Computed values

compound; space group; method; calculated minimum vertical gap between the valence and conduction bands [eV]
RbSb2O3Br; R3m; hybrid DFT (HSE06); 4.50